Calculated properties

[r²SCAN ΔSCF on r²SCAN+rVV10 geometries] Ru(0001), with a full layer of H in fcc hollows, C atom (bonded to 3 H and C; one of 6 alike) of intact adsorbed SiH2(NHtBu)2, coverage 0.63 per nm² (remark: not checked against measurements; at best metastable, as a reacted form is lower; the hole is probably overscreened in this small cell; a charge-transfer final state, so the main line may lie higher): core-level C 1s binding-energy shift (relative to C bonded to 3 H and C in gaseous SiH2(NHtBu)2, after adding the adsorbate-free surface's work function) = -0.28 eV, final-state (screening) part of the C 1s shift (relative to C bonded to 3 H and C in gaseous SiH2(NHtBu)2, after adding the adsorbate-free surface's work function) = -1.17 eV
[PBEsol ΔSCF on r²SCAN+rVV10 geometries] AlN(0001) with 3/4 ML of F (1 ML = one per top-layer Al atom), C atom (bonded to 2 H, C and S) of intact adsorbed EtSH, at a coverage of 1.00/nm² (remark: not checked against measurements; the slab has an unscreened polarization field; a bond of the surface opens): core-level binding-energy shift of C 1s with respect to C bonded to 2 H, C and S in EtSH vapor = 0.25 eV
[r²SCAN ΔSCF on r²SCAN+rVV10 geometries] hydroxylated monoclinic HfO2(-111) surface (2.3 terminal OH/nm², 2.3 bridging OH/nm²), C atom (bonded to O and Co; C-O 1.14 Å, C-Co 1.78 Å) of intact adsorbed Co(CO)3(NO), at a coverage of 0.76/nm² (remark: not checked against measurements; a bond of the surface opens; less sure, as electrons probably drifted into a level that the hole pulls down): binding-energy shift ΔE_b of the C 1s photoemission peak, taking C attached to both O and Co in gas-phase Co(CO)3(NO) as zero = -1.88 eV, final-state contribution to the C 1s core-level shift vs. gas-phase Co(CO)3(NO) C bonded to O and Co = -1.32 eV
[RPBE ΔSCF on r²SCAN+rVV10 geometries] bare Cu(111) slab, C atom (in C11H10Co2O5; bonded to O and Co) of the adsorbed product of the step CCTBA → CO* + C11H10Co2O5* (CCTBA dissociates at its Co-C bond), at a coverage of 1.14/nm² (remark: not checked against measurements; the product may have lower forms): core-level C 1s binding-energy shift (relative to C bonded to O and Co in gaseous CCTBA, a mean over 6 such atoms, after adding the adsorbate-free surface's work function) = -1.93 eV
[r²SCAN ΔSCF on r²SCAN+rVV10 geometries] amorphous SiO2 with 2.1 OSiMe3 and 2.1 OH per nm², C atom (in C3H6O2; bonded to 3 H and C) of reacted EtCOOH (turned into C4H9O2 (with CH3 from the slab, on Si)), coverage 0.69 per nm² (remark: not checked against measurements; one small patch, and a learned potential made the glass; the surface is metastable, as it has a lower form; other products may be lower): ΔBE(C 1s) relative to the C bonded to 3 H and C in gaseous propanoic acid = -1.22 eV, initial-state part of the C 1s shift (relative to C bonded to 3 H and C in gaseous EtCOOH) = -0.40 eV, final-state (screening) part of the C 1s shift (relative to C bonded to 3 H and C in gaseous EtCOOH) = -0.82 eV
[r²SCAN ΔSCF on r²SCAN+rVV10 geometries] Si0.5Ge0.5(100)-(2×1), with one H on each dimer atom, C atom (in C2H5Zn; bonded to 2 H, C and Zn) of the adsorbed product of the step Si-H* + ZnEt2 → Si-ZnEt* + C2H6, coverage 0.82 per nm² (remark: not checked against measurements; one random arrangement of the alloy; the product may have lower forms): C 1s core-level shift vs. C bonded to 2 H, C and Zn in gas-phase ZnEt2 = -1.09 eV, initial-state part of the C 1s binding-energy shift relative to C bonded to 2 H, C and Zn in gaseous diethylzinc = 0.43 eV, final-state (screening) part of the C 1s shift (relative to C bonded to 2 H, C and Zn in gaseous ZnEt2) = -1.52 eV
[HSE06 ΔSCF on r²SCAN+rVV10 geometries] Al2O3 (amorphous, 7.2 surface OH per nm²), C atom (bonded to 2 C and Si) of intact adsorbed SiPh(OMe)3, at a coverage of 0.45/nm² (remark: not checked against measurements; one small patch, and a learned potential made the glass; the surface is metastable, as it has a lower form): core-level C 1s binding-energy shift (relative to C bonded to 2 C and Si in gaseous SiPh(OMe)3) = 0.19 eV
[HSE06 ΔSCF on r²SCAN+rVV10 geometries] hydroxylated anatase TiO2(001), with 4.7 terminal OH per nm², C atom (in C2H3O2; bonded to 3 H and C) of the adsorbed product of the step OH* + AcOH → OAc* + H2O, coverage 0.78 per nm² (remark: not checked against measurements; the real surface's full reconstruction is left out; the product may have lower forms): C 1s BE shift (reference: C attached to C and 3 H in AcOH vapor) = -1.06 eV